{"compound": "tetragonal Ti-Fe-Rh compound Ti2FeRh", "space_group": "P4/mmm", "method": "r2SCAN meta-GGA", "magnetic polarization J [T]": 0.14, "electron spin polarisation at ε_F [%]": 28}